Mo at an Cu site in a-Cu50Zr50, mean over sites by r2SCAN meta-GGA (remark: not checked against measurements; a learned potential made the glass; some hops end in hardly any well; only 1 site gave a value; sites were chosen for an easy hop of the host's atom) -> migration energy for exchange with a neighbouring Cu vacancy 0.24 eV